Simulation summary

With r2SCAN shifted to the HSE06 gap, we obtain for orthorhombic CaGeO3 perovskite an onset of direct absorption at 1 per μm of 4.35 eV, a calculated onset above band gap of 0.46 eV, an onset of direct absorption at 10 per μm of 4.72 eV, a direct absorption at 589 nm of 0.00 per μm and an efficiency of an ideal solar cell 0.5 μm thick by direct absorption of 0.0 %. Calculations on C14H16BrNO4 (P2_1) with r2SCAN+rVV10 shifted to the HSE06 gap yield an onset of direct absorption at 1 per μm of 3.44 eV, a calculated onset above band gap of 0.00 eV, an onset of direct absorption at 10 per μm of 3.45 eV, a direct absorption at 589 nm of 0.00 per μm and an efficiency of an ideal solar cell 0.5 μm thick by direct absorption of 1.5 %. Calculations on Sr2FeSbO6 (P-1) with r2SCAN+U shifted to the HSE06 gap yield an onset of direct absorption at 1 per μm of 3.93 eV, a calculated onset above band gap of 0.45 eV, an onset of direct absorption at 10 per μm of 4.13 eV, a direct absorption at 589 nm of 0.00 per μm and an efficiency of an ideal solar cell 0.5 μm thick by direct absorption of 0.1 %. With r2SCAN+rVV10 shifted to the HSE06 gap, we obtain for C14H12N4PbS2 (Pc) an onset of direct absorption at 1 per μm of 4.19 eV, a calculated onset above band gap of 0.16 eV, an onset of direct absorption at 10 per μm of 5.16 eV, a direct absorption at 589 nm of 0.00 per μm and an efficiency of an ideal solar cell 0.5 μm thick by direct absorption of 0.0 %. With r2SCAN shifted to the HSE06 gap, we obtain for KCm2NbO6 (C2/m) an onset of direct absorption at 1 per μm of 4.84 eV, a calculated onset above band gap of 0.64 eV, an onset of direct absorption at 10 per μm of 5.09 eV, a direct absorption at 589 nm of 0.00 per μm and an efficiency of an ideal solar cell 0.5 μm thick by direct absorption of 0.0 %. With r2SCAN shifted to the HSE06 gap, we obtain for Pb2LaSbO6 (R-3) an onset of direct absorption at 1 per μm of 4.00 eV, a calculated onset above band gap of 0.00 eV, an onset of direct absorption at 10 per μm of 4.40 eV, a direct absorption at 589 nm of 0.00 per μm and an efficiency of an ideal solar cell 0.5 μm thick by direct absorption of 0.0 %. Calculations on KInSiS4 (Cmcm) with r2SCAN+rVV10 shifted to the HSE06 gap yield an onset of direct absorption at 1 per μm of 3.40 eV, a calculated onset above band gap of 0.66 eV, an onset of direct absorption at 10 per μm of 4.53 eV, a direct absorption at 589 nm of 0.00 per μm and an efficiency of an ideal solar cell 0.5 μm thick by direct absorption of 1.7 %. Calculations on K2MgTe2 (Ibam) with r2SCAN+rVV10 shifted to the HSE06 gap yield an onset of direct absorption at 1 per μm of 3.44 eV, a calculated onset above band gap of 0.18 eV, an onset of direct absorption at 10 per μm of 4.09 eV, a direct absorption at 589 nm of 0.00 per μm and an efficiency of an ideal solar cell 0.5 μm thick by direct absorption of 1.4 %. Calculations on C4H6CdO6 (P-1) with r2SCAN+rVV10 shifted to the HSE06 gap yield an onset of direct absorption at 1 per μm of 4.32 eV, a calculated onset above band gap of 0.00 eV, an onset of direct absorption at 10 per μm of 5.10 eV, a direct absorption at 589 nm of 0.00 per μm and an efficiency of an ideal solar cell 0.5 μm thick by direct absorption of 0.0 %. Calculations on CsRbGa2Br8 (R-3) with r2SCAN+rVV10 shifted to the HSE06 gap yield an onset of direct absorption at 1 per μm of 4.97 eV, a calculated onset above band gap of 0.04 eV, an onset of direct absorption at 10 per μm of 5.41 eV, a direct absorption at 589 nm of 0.00 per μm and an efficiency of an ideal solar cell 0.5 μm thick by direct absorption of 0.0 %. Calculations on CsCrO3Cl (Pnma) with r2SCAN shifted to the HSE06 gap yield an onset of direct absorption at 1 per μm of 4.44 eV, a calculated onset above band gap of 0.05 eV, an onset of direct absorption at 10 per μm of 4.57 eV, a direct absorption at 589 nm of 0.00 per μm and an efficiency of an ideal solar cell 0.5 μm thick by direct absorption of 0.0 %. With r2SCAN+rVV10 shifted to the HSE06 gap, we obtain for C14H12O2S2 (P-1) an onset of direct absorption at 1 per μm of 4.32 eV, a calculated onset above band gap of 0.08 eV, an onset of direct absorption at 10 per μm of 4.43 eV, a direct absorption at 589 nm of 0.00 per μm and an efficiency of an ideal solar cell 0.5 μm thick by direct absorption of 0.0 %. Calculations on C4H11Br2N (Pnma) with r2SCAN+rVV10 shifted to the HSE06 gap yield an onset of direct absorption at 1 per μm of 5.57 eV, a calculated onset above band gap of 0.06 eV, an onset of direct absorption at 10 per μm of 5.64 eV, a direct absorption at 589 nm of 0.00 per μm and an efficiency of an ideal solar cell 0.5 μm thick by direct absorption of 0.0 %. Calculations on Rb2Na3I5 (C2/m) with r2SCAN+rVV10 shifted to the HSE06 gap yield an onset of direct absorption at 1 per μm of 4.69 eV, a calculated onset above band gap of 0.12 eV, an onset of direct absorption at 10 per μm of 5.59 eV, a direct absorption at 589 nm of 0.00 per μm and an efficiency of an ideal solar cell 0.5 μm thick by direct absorption of 0.0 %. Calculations on Ni2In-type CaF2 with r2SCAN shifted to the HSE06 gap yield an onset of direct absorption at 1 per μm of 8.87 eV, a calculated onset above band gap of 0.55 eV, an onset of direct absorption at 10 per μm of 9.60 eV, a direct absorption at 589 nm of 0.00 per μm and an efficiency of an ideal solar cell 0.5 μm thick by direct absorption of 0.0 %. With r2SCAN shifted to the HSE06 gap + SOC, we obtain for Na2PbHf3O8 (R3m) an onset of direct absorption at 1 per μm of 4.60 eV, a calculated onset above band gap of 0.18 eV, an onset of direct absorption at 10 per μm of 4.69 eV, a direct absorption at 589 nm of 0.00 per μm and an efficiency of an ideal solar cell 0.5 μm thick by direct absorption of 0.0 %. Calculations on Sr2B2O5 (P2_1/c) with r2SCAN shifted to the HSE06 gap yield an onset of direct absorption at 1 per μm of 6.80 eV, a calculated onset above band gap of 0.71 eV, an onset of direct absorption at 10 per μm of 7.76 eV, a direct absorption at 589 nm of 0.00 per μm and an efficiency of an ideal solar cell 0.5 μm thick by direct absorption of 0.0 %. With r2SCAN shifted to the HSE06 gap, we obtain for MgZrWO6 (P4_2nm) an onset of direct absorption at 1 per μm of 4.37 eV, a calculated onset above band gap of 0.50 eV, an onset of direct absorption at 10 per μm of 4.44 eV, a direct absorption at 589 nm of 0.00 per μm and an efficiency of an ideal solar cell 0.5 μm thick by direct absorption of 0.0 %. With r2SCAN shifted to the HSE06 gap, we obtain for K2Ba(CO3)2 (R-3m) an onset of direct absorption at 1 per μm of 6.58 eV, a calculated onset above band gap of 1.54 eV, an onset of direct absorption at 10 per μm of 7.77 eV, a direct absorption at 589 nm of 0.00 per μm and an efficiency of an ideal solar cell 0.5 μm thick by direct absorption of 0.0 %. With r2SCAN shifted to the HSE06 gap, we obtain for Y6NpO12 (R-3) an onset of direct absorption at 1 per μm of 4.44 eV, a calculated onset above band gap of 0.53 eV, an onset of direct absorption at 10 per μm of 4.85 eV, a direct absorption at 589 nm of 0.00 per μm and an efficiency of an ideal solar cell 0.5 μm thick by direct absorption of 0.0 %. Calculations on C12H16CuN4O4 (P2_1/c) with r2SCAN+rVV10 shifted to the HSE06 gap yield an onset of direct absorption at 1 per μm of 3.99 eV, a calculated onset above band gap of 0.00 eV, an onset of direct absorption at 10 per μm of 5.92 eV, a direct absorption at 589 nm of 0.00 per μm and an efficiency of an ideal solar cell 0.5 μm thick by direct absorption of 0.0 %. With r2SCAN shifted to the HSE06 gap, we obtain for Gd4Zr3O12 (P1) an onset of direct absorption at 1 per μm of 5.92 eV, a calculated onset above band gap of 0.19 eV, an onset of direct absorption at 10 per μm of 6.20 eV, a direct absorption at 589 nm of 0.00 per μm and an efficiency of an ideal solar cell 0.5 μm thick by direct absorption of 0.0 %. With r2SCAN shifted to the HSE06 gap, we obtain for MgP2O6 (C2/c) an onset of direct absorption at 1 per μm of 8.26 eV, a calculated onset above band gap of 0.37 eV, an onset of direct absorption at 10 per μm of 9.50 eV, a direct absorption at 589 nm of 0.00 per μm and an efficiency of an ideal solar cell 0.5 μm thick by direct absorption of 0.0 %. With r2SCAN+rVV10 shifted to the HSE06 gap, we obtain for Cs3K3CaBr8 (R-3m) an onset of direct absorption at 1 per μm of 5.60 eV, a calculated onset above band gap of 0.02 eV, an onset of direct absorption at 10 per μm of 6.46 eV, a direct absorption at 589 nm of 0.00 per μm and an efficiency of an ideal solar cell 0.5 μm thick by direct absorption of 0.0 %.